When VRu8 in I4/mmm is calculated with PBEsol, the density of states within about 0.2 eV of the Fermi level is 1.169 states/eV per atom, the shear modulus (Hill average) is 168.2 GPa, the Young's modulus (Hill average) is 430.1 GPa, the elastic constant C11 is 580.3 GPa, the elastic constant C12 is 144.4 GPa and the elastic constant C13 is 245.2 GPa.
When V6Ga2C in I4/mmm is calculated with r2SCAN (remark: doubtful: the cell's symmetry or starting geometry may have kept it from a lower structure), the density of states within about 0.2 eV of the Fermi level is 0.793 states/eV per atom.
We ran r2SCAN on Ni4Ir5 in I4/mmm and found that its density of states within about 0.2 eV of the Fermi level is 1.009 states/eV per atom, its spin polarisation near the Fermi level is 3.24 % and its largest spin moment on one atom is 0.738 μB.
When Mg2CdHf in P4/mmm (at the lattice parameters of TiCdMg2) is calculated with r2SCAN, the density of states within about 0.2 eV of the Fermi level is 0.612 states/eV per atom, the mean Fermi velocity is 4.815 10⁵ m/s, the elastic constant C11 is 104.2 GPa, the elastic constant C12 is 103.9 GPa, the elastic constant C13 is 67.12 GPa and the elastic constant C33 is 119.1 GPa.
We ran optB88-vdW on Zn3IrZr4 in Pmmm and found that its density of states within about 0.2 eV of the Fermi level is 0.641 states/eV per atom.
We ran optPBE-vdW on CuCa2Ge2 in C2/m (+1% uniaxial deformation along [100]) and found that its density of states within about 0.2 eV of the Fermi level is 0.330 states/eV per atom.
When CuAgSeO4 in I-4 (at the lattice parameters of AgCuSO4) is calculated with SCAN, the density of states within about 0.2 eV of the Fermi level is 0.222 states/eV per atom.
When PtCoLaSi2 in P4/nmm (spin-polarized, FM) is calculated with OFR2, the density of states within about 0.2 eV of the Fermi level is 0.521 states/eV per atom, the spin polarisation near the Fermi level is 13.45 % and the largest spin moment on one atom is 0.544 μB.